r²SCAN+rVV10 run on Te2W (space group R3m, no. 160), (0001) in-plane biaxial strain of +3% finished: mean atomic volume = 27 Å³/atom
HSE06 run on InSc2Zn (space group Fm-3m, no. 225) finished: density of electronic states g(E) within roughly 0.2 eV on either side of the Fermi level = 0.520 states/eV per atom, mean Fermi speed = 4.122 10⁵ m/s